Relaxed structures from a DFT study of B on Si's site at the Si core of the 30° Shockley partial in SiC (F-43m)

They can include metastable forms and reference structures, such as a clean host or a free molecule. Learned potentials proposed many of the starting structures, and made any amorphous part.

The defect in the perfect supercell (BC288Si287, charge +1), relaxed in r2SCAN:
576
Lattice="16.0065 -15.0911 0 16.0065 15.0911 0 0 0 12.3218" pbc="T T T"
C 16.006 -13.205 0
Si 17.785 -12.575 0.001
C 12.449 -10.691 0
C 17.785 -10.689 0
Si 14.229 -10.062 0.001
Si 19.564 -10.058 0.001
C 8.892 -8.176 0
C 14.228 -8.174 0
C 19.567 -8.172 0
Si 10.671 -7.548 0.001
Si 16.008 -7.545 0.001
C 10.67 -5.658 0
C 16.008 -5.658 0
Si 7.111 -5.032 0.001
Si 12.45 -5.031 0.001
Si 17.789 -5.03 0
C 7.113 -3.143 0
C 12.448 -3.141 0
C 17.785 -3.144 0
C 23.123 -3.147 -0.001
C 28.455 -3.142 0
Si 3.554 -2.515 0.001
Si 8.89 -2.516 0.001
Si 14.228 -2.514 0.001
Si 19.565 -2.517 0
C 3.556 -0.628 0
C 8.891 -0.625 0
C 14.226 -0.625 0
C 19.563 -0.63 0
C 30.234 -0.629 0
Si -0.001 -0.001 0
Si 5.333 0.001 0.001
Si 10.669 0.002 0
Si 16.006 0.002 0.001
Si 21.342 -0.005 0
C 5.335 1.889 0
C 10.669 1.893 0
C 16.005 1.888 0.001
C 21.341 1.883 0
C 26.678 1.881 0
Si 7.111 2.518 0.001
Si 12.447 2.52 0
Si 17.784 2.516 0.001
Si 23.12 2.507 0
Si 28.456 2.509 0
C 7.113 4.407 0
C 12.446 4.411 -0.001
C 17.783 4.402 0.001
C 23.12 4.398 0
Si 8.889 5.037 0
Si 14.227 5.036 0
Si 19.561 5.03 0.001
Si 24.898 5.025 0.001
C 8.891 6.927 0
C 14.225 6.921 0
C 19.562 6.916 0
Si 16.003 7.548 0
Si 21.339 7.544 0.001
C 16.002 9.434 -0.001
C 21.34 9.431 0
Si 17.78 10.061 0
C 17.783 11.948 0
Si 14.223 12.573 -0.001
Si 15.118 -12.576 1.541
C 15.117 -10.689 1.541
C 20.452 -10.689 1.541
Si 11.56 -10.064 1.541
Si 16.896 -10.06 1.541
C 11.56 -8.175 1.54
C 16.897 -8.173 1.54
C 22.23 -8.174 1.541
Si 13.34 -7.546 1.541
Si 18.677 -7.545 1.54
Si 24.007 -7.543 1.541
C 8.002 -5.66 1.54
C 13.339 -5.658 1.54
C 18.681 -5.659 1.538
C 24.01 -5.658 1.541
Si 9.78 -5.032 1.541
Si 15.119 -5.03 1.541
Si 20.464 -5.032 1.535
Si 25.787 -5.037 1.499
C 4.444 -3.144 1.54
C 9.78 -3.142 1.54
C 15.117 -3.142 1.541
C 20.455 -3.146 1.54
C 25.789 -3.145 1.54
Si 6.222 -2.516 1.541
Si 11.559 -2.514 1.541
Si 16.897 -2.515 1.54
Si 22.235 -2.523 1.538
Si 27.565 -2.521 1.538
C 0.888 -0.629 1.54
C 6.223 -0.628 1.54
C 11.559 -0.625 1.54
C 16.895 -0.628 1.541
C 22.232 -0.634 1.539
C 27.567 -0.63 1.541
Si 2.665 0 1.541
Si 8 0.001 1.541
Si 13.338 0.003 1.541
Si 18.674 -0.001 1.54
Si 24.012 -0.016 1.537
Si 29.345 -0.002 1.54
C 2.666 1.886 1.541
C 8.001 1.89 1.54
C 13.336 1.892 1.54
C 18.673 1.886 1.541
C 24.012 1.878 1.538
C 29.345 1.886 1.541
Si 4.444 2.516 1.541
Si 9.778 2.519 1.54
Si 15.116 2.518 1.541
Si 20.451 2.513 1.54
Si 25.788 2.508 1.54
C 9.778 4.409 1.539
C 15.114 4.405 1.54
C 20.452 4.4 1.541
C 25.788 4.399 1.54
Si 6.222 5.032 1.542
Si 11.553 5.044 1.535
Si 16.893 5.032 1.541
Si 22.23 5.026 1.541
C 11.55 6.938 1.53
C 16.893 6.918 1.54
C 22.23 6.914 1.54
Si 18.671 7.546 1.541
Si 24.008 7.543 1.541
Si 13.33 7.554 1.536
C 13.32 9.438 1.529
C 18.671 9.432 1.54
Si 15.103 10.062 1.535
Si 20.449 10.06 1.541
C 15.114 11.948 1.54
Si 16.892 12.576 1.54
C 16.006 -13.204 3.081
Si 17.784 -12.575 3.081
C 12.449 -10.689 3.081
C 17.784 -10.689 3.081
Si 14.229 -10.061 3.081
Si 19.562 -10.06 3.081
C 8.892 -8.176 3.08
C 14.228 -8.173 3.081
C 19.563 -8.175 3.081
Si 10.671 -7.547 3.081
Si 16.008 -7.545 3.081
Si 21.341 -7.546 3.081
C 10.671 -5.658 3.081
C 16.009 -5.658 3.08
C 21.344 -5.66 3.08
Si 7.111 -5.032 3.081
Si 12.45 -5.03 3.081
Si 17.789 -5.03 3.079
Si 23.123 -5.033 3.078
C 7.112 -3.144 3.081
C 12.449 -3.141 3.081
C 17.786 -3.144 3.08
C 23.122 -3.146 3.08
C 28.455 -3.142 3.081
Si 3.553 -2.516 3.081
Si 8.89 -2.515 3.081
Si 14.228 -2.513 3.081
Si 19.565 -2.518 3.08
Si 24.901 -2.523 3.078
C 3.555 -0.629 3.081
C 8.891 -0.627 3.08
C 14.226 -0.625 3.081
C 19.564 -0.631 3.08
C 24.901 -0.633 3.08
C 30.234 -0.628 3.081
Si -0.001 0 3.081
Si 5.332 0 3.081
Si 10.668 0.002 3.081
Si 16.006 0.002 3.081
Si 21.342 -0.005 3.08
Si 26.678 -0.004 3.081
C 5.334 1.886 3.081
C 10.668 1.891 3.08
C 16.004 1.889 3.081
C 21.342 1.883 3.08
C 26.678 1.885 3.081
Si 7.11 2.516 3.081
Si 12.445 2.522 3.079
Si 17.783 2.516 3.081
Si 23.12 2.508 3.08
Si 28.456 2.514 3.081
C 7.112 4.402 3.081
C 12.444 4.412 3.078
C 17.783 4.402 3.081
C 23.121 4.397 3.08
Si 8.888 5.033 3.081
Si 14.224 5.037 3.08
Si 19.561 5.03 3.081
Si 24.898 5.026 3.081
C 8.889 6.919 3.081
C 14.222 6.922 3.079
C 19.561 6.916 3.081
Si 16.001 7.549 3.08
Si 21.339 7.543 3.081
Si 10.665 7.553 3.077
C 10.665 9.437 3.068
C 15.997 9.434 3.078
C 21.34 9.43 3.081
Si 12.442 10.062 3.075
Si 17.778 10.061 3.08
C 17.782 11.947 3.08
Si 14.226 12.576 3.08
Si 15.117 -12.575 4.621
C 15.117 -10.689 4.621
C 20.451 -10.69 4.621
Si 11.561 -10.062 4.621
Si 16.895 -10.06 4.621
C 11.56 -8.174 4.621
C 16.896 -8.174 4.621
C 22.23 -8.175 4.621
Si 13.34 -7.545 4.621
Si 18.674 -7.545 4.621
Si 24.007 -7.545 4.621
C 8.002 -5.66 4.621
C 13.34 -5.657 4.621
C 18.676 -5.659 4.621
C 24.009 -5.659 4.621
Si 9.78 -5.031 4.621
Si 15.12 -5.029 4.621
Si 20.454 -5.032 4.621
Si 25.787 -5.032 4.621
C 4.444 -3.145 4.621
C 9.78 -3.142 4.621
C 15.117 -3.142 4.621
C 20.454 -3.146 4.621
C 25.788 -3.145 4.621
Si 6.221 -2.516 4.621
Si 11.559 -2.514 4.621
Si 16.897 -2.515 4.621
Si 22.232 -2.52 4.621
Si 27.566 -2.517 4.621
C 0.888 -0.628 4.621
C 6.223 -0.629 4.621
C 11.558 -0.625 4.621
C 16.895 -0.628 4.621
C 22.233 -0.632 4.621
C 27.567 -0.629 4.621
Si 2.666 0 4.621
Si 8 0 4.621
Si 13.337 0.005 4.621
Si 18.674 -0.001 4.621
Si 24.011 -0.007 4.621
Si 29.345 0 4.621
C 2.666 1.886 4.621
C 8.001 1.888 4.621
C 13.335 1.894 4.621
C 18.674 1.886 4.621
C 24.011 1.882 4.621
C 29.345 1.887 4.621
Si 4.444 2.515 4.621
Si 9.778 2.518 4.621
Si 15.115 2.52 4.621
Si 20.452 2.512 4.621
Si 25.789 2.512 4.621
C 9.778 4.405 4.621
C 15.113 4.406 4.621
C 20.452 4.399 4.621
C 25.789 4.4 4.621
Si 6.221 5.031 4.621
Si 11.555 5.038 4.621
Si 16.892 5.033 4.621
Si 22.23 5.026 4.621
C 11.554 6.924 4.621
C 16.891 6.919 4.621
C 22.231 6.914 4.621
Si 18.67 7.546 4.621
Si 24.008 7.543 4.621
Si 13.333 7.551 4.621
C 13.332 9.436 4.621
C 18.668 9.432 4.621
Si 15.11 10.063 4.621
Si 20.448 10.06 4.621
C 15.115 11.949 4.621
Si 16.893 12.576 4.621
C 16.006 -13.204 6.161
Si 17.784 -12.575 6.161
C 12.45 -10.689 6.161
C 17.784 -10.689 6.161
Si 14.229 -10.06 6.161
Si 19.562 -10.06 6.161
C 8.892 -8.176 6.161
C 14.229 -8.173 6.161
C 19.563 -8.174 6.161
Si 10.671 -7.547 6.161
Si 16.008 -7.544 6.162
Si 21.341 -7.546 6.161
C 10.671 -5.658 6.161
C 16.009 -5.658 6.162
C 21.344 -5.66 6.162
Si 7.111 -5.032 6.161
Si 12.45 -5.03 6.161
Si 17.789 -5.03 6.163
Si 23.123 -5.033 6.163
C 7.112 -3.144 6.161
C 12.449 -3.141 6.161
C 17.786 -3.144 6.161
C 23.122 -3.146 6.161
C 28.455 -3.142 6.161
Si 3.554 -2.515 6.161
Si 8.89 -2.515 6.161
Si 14.228 -2.513 6.161
Si 19.565 -2.517 6.162
Si 24.901 -2.523 6.163
C 3.555 -0.629 6.161
C 8.891 -0.627 6.161
C 14.226 -0.625 6.161
C 19.564 -0.63 6.161
C 24.901 -0.633 6.162
C 30.234 -0.628 6.161
Si -0.001 0.001 6.161
Si 5.332 0 6.161
Si 10.668 0.002 6.161
Si 16.006 0.002 6.161
Si 21.342 -0.005 6.162
Si 26.678 -0.004 6.161
C 5.334 1.887 6.161
C 10.668 1.892 6.162
C 16.005 1.889 6.161
C 21.342 1.883 6.162
C 26.678 1.885 6.161
Si 7.11 2.516 6.16
Si 12.445 2.522 6.163
Si 17.784 2.516 6.161
Si 23.121 2.508 6.162
Si 28.457 2.514 6.161
C 7.112 4.403 6.161
C 12.444 4.412 6.164
C 17.783 4.403 6.161
C 23.121 4.397 6.162
Si 8.888 5.033 6.161
Si 14.224 5.037 6.162
Si 19.561 5.03 6.161
Si 24.899 5.026 6.161
C 8.89 6.919 6.161
C 14.222 6.923 6.163
C 19.561 6.916 6.161
Si 16.001 7.549 6.162
Si 21.339 7.543 6.161
Si 10.666 7.553 6.165
C 10.665 9.437 6.174
C 15.997 9.434 6.164
C 21.34 9.431 6.161
Si 12.442 10.062 6.167
Si 17.778 10.062 6.162
C 17.782 11.947 6.161
Si 14.226 12.576 6.162
Si 15.118 -12.576 7.702
C 15.117 -10.689 7.702
C 20.452 -10.689 7.701
Si 11.561 -10.063 7.701
Si 16.896 -10.059 7.702
C 11.56 -8.174 7.702
C 16.897 -8.173 7.702
C 22.231 -8.173 7.701
Si 13.34 -7.545 7.702
Si 18.677 -7.544 7.703
Si 24.007 -7.543 7.701
C 8.002 -5.659 7.701
C 13.339 -5.657 7.702
C 18.681 -5.658 7.704
C 24.01 -5.658 7.701
Si 9.78 -5.031 7.701
Si 15.119 -5.029 7.702
Si 20.464 -5.032 7.707
Si 25.787 -5.036 7.743
C 4.444 -3.144 7.701
C 9.781 -3.142 7.701
C 15.117 -3.142 7.701
C 20.455 -3.145 7.702
C 25.789 -3.145 7.702
Si 6.222 -2.516 7.701
Si 11.559 -2.514 7.701
Si 16.897 -2.514 7.702
Si 22.235 -2.523 7.704
Si 27.565 -2.52 7.704
C 0.888 -0.628 7.701
C 6.223 -0.628 7.701
C 11.559 -0.625 7.702
C 16.895 -0.628 7.701
C 22.232 -0.633 7.703
C 27.567 -0.63 7.701
Si 2.666 0 7.701
Si 8 0.001 7.701
Si 13.338 0.004 7.702
Si 18.674 0 7.701
Si 24.012 -0.016 7.705
Si 29.345 -0.002 7.702
C 2.667 1.887 7.701
C 8.001 1.89 7.702
C 13.336 1.892 7.702
C 18.673 1.886 7.701
C 24.012 1.878 7.704
C 29.346 1.886 7.701
Si 4.444 2.516 7.701
Si 9.778 2.519 7.702
Si 15.116 2.519 7.701
Si 20.452 2.513 7.701
Si 25.788 2.508 7.702
C 9.778 4.409 7.703
C 15.115 4.405 7.701
C 20.452 4.4 7.701
C 25.788 4.399 7.702
Si 6.222 5.032 7.7
Si 11.553 5.044 7.707
Si 16.894 5.033 7.701
Si 22.23 5.026 7.701
C 11.55 6.938 7.713
C 16.893 6.918 7.701
C 22.23 6.915 7.701
Si 18.671 7.546 7.701
Si 24.008 7.543 7.701
Si 13.33 7.554 7.706
C 13.32 9.438 7.713
C 18.671 9.432 7.701
Si 15.104 10.063 7.707
Si 20.449 10.06 7.701
C 15.114 11.949 7.702
Si 16.892 12.576 7.702
C 16.006 -13.204 9.242
Si 17.785 -12.575 9.242
C 12.449 -10.691 9.242
C 17.786 -10.688 9.242
Si 14.229 -10.062 9.242
Si 19.564 -10.058 9.242
C 8.892 -8.176 9.242
C 14.228 -8.174 9.242
C 19.567 -8.172 9.242
Si 10.671 -7.548 9.242
Si 16.008 -7.545 9.242
Si 21.347 -7.541 9.244
C 10.671 -5.658 9.242
C 16.008 -5.658 9.242
C 21.362 -5.657 9.249
Si 7.111 -5.032 9.241
Si 12.45 -5.03 9.242
Si 17.789 -5.03 9.243
C 7.113 -3.143 9.242
C 12.449 -3.141 9.242
C 17.786 -3.143 9.242
C 23.123 -3.146 9.242
C 28.455 -3.142 9.242
Si 3.554 -2.515 9.242
Si 8.89 -2.515 9.241
Si 14.228 -2.513 9.242
Si 19.565 -2.517 9.242
C 3.556 -0.628 9.242
C 8.891 -0.625 9.242
C 14.227 -0.625 9.242
C 19.563 -0.63 9.242
C 24.904 -0.647 9.248
C 30.234 -0.629 9.241
Si -0.001 0 9.242
Si 5.333 0.001 9.241
Si 10.669 0.002 9.242
Si 16.007 0.002 9.242
Si 21.342 -0.005 9.242
Si 26.677 -0.015 9.244
C 5.335 1.889 9.242
C 10.669 1.893 9.242
C 16.005 1.889 9.242
C 21.341 1.884 9.242
C 26.678 1.881 9.242
Si 7.111 2.518 9.241
Si 12.448 2.521 9.242
Si 17.784 2.516 9.241
Si 23.12 2.507 9.242
Si 28.456 2.51 9.242
C 7.113 4.408 9.242
C 12.446 4.411 9.243
C 17.783 4.402 9.241
C 23.12 4.398 9.242
Si 8.889 5.037 9.242
Si 14.227 5.036 9.242
Si 19.562 5.03 9.241
Si 24.898 5.025 9.241
C 8.891 6.927 9.242
C 14.225 6.921 9.242
C 19.562 6.916 9.241
Si 16.003 7.549 9.242
Si 21.34 7.544 9.241
C 16.002 9.434 9.242
C 21.34 9.431 9.241
Si 17.78 10.062 9.242
C 17.783 11.948 9.242
Si 14.223 12.573 9.243
Si 23.16 -5.038 9.264
Si 24.912 -2.562 9.263
Si 10.654 7.584 9.261
C 10.611 9.482 9.342
Si 12.406 10.059 9.264
Si 15.117 -12.579 10.782
C 15.116 -10.69 10.782
C 20.456 -10.683 10.782
Si 11.561 -10.065 10.782
Si 16.896 -10.06 10.782
C 11.56 -8.175 10.782
C 16.897 -8.174 10.782
C 22.244 -8.158 10.782
Si 13.34 -7.546 10.782
Si 18.677 -7.544 10.782
Si 24.028 -7.511 10.782
C 8.002 -5.659 10.782
C 13.339 -5.658 10.782
C 18.679 -5.658 10.782
C 24.131 -5.613 10.782
B 25.781 -5.083 10.782
Si 9.78 -5.032 10.782
Si 15.119 -5.03 10.782
Si 20.463 -5.032 10.782
C 25.791 -3.242 10.782
C 4.445 -3.144 10.782
C 9.781 -3.142 10.782
C 15.117 -3.142 10.782
C 20.454 -3.145 10.782
Si 27.541 -2.557 10.782
Si 6.222 -2.516 10.782
Si 11.56 -2.515 10.782
Si 16.897 -2.515 10.782
Si 22.235 -2.523 10.782
C 0.889 -0.628 10.782
C 6.223 -0.627 10.782
C 11.559 -0.624 10.782
C 16.895 -0.628 10.782
C 22.231 -0.632 10.782
C 27.561 -0.644 10.782
Si 2.667 0.001 10.782
Si 8.001 0.001 10.782
Si 13.338 0.003 10.782
Si 18.674 0 10.782
Si 24.012 -0.017 10.782
Si 29.341 -0.012 10.782
C 2.668 1.889 10.782
C 8.002 1.892 10.782
C 13.337 1.892 10.782
C 18.673 1.886 10.782
C 24.011 1.879 10.782
C 29.343 1.881 10.782
Si 4.446 2.519 10.782
Si 9.779 2.519 10.782
Si 15.117 2.518 10.782
Si 20.451 2.513 10.782
Si 25.788 2.506 10.782
C 9.779 4.412 10.782
C 15.115 4.405 10.782
C 20.452 4.4 10.782
C 25.788 4.398 10.782
Si 6.228 5.041 10.782
Si 11.556 5.04 10.782
Si 16.894 5.032 10.782
Si 22.23 5.026 10.782
C 11.556 6.93 10.782
C 16.893 6.918 10.782
C 22.23 6.915 10.782
Si 18.672 7.546 10.782
Si 24.008 7.543 10.782
Si 13.335 7.553 10.782
C 13.336 9.437 10.782
C 18.671 9.432 10.782
Si 15.11 10.062 10.782
Si 20.449 10.06 10.782
C 15.116 11.949 10.782
Si 16.893 12.576 10.782
C 10.611 9.482 12.222
Si 21.347 -7.541 12.32
C 21.362 -5.657 12.315
Si 23.16 -5.038 12.299
Si 24.913 -2.562 12.3
C 24.904 -0.647 12.316
Si 26.677 -0.015 12.32
Si 10.654 7.584 12.303
Si 12.406 10.059 12.3
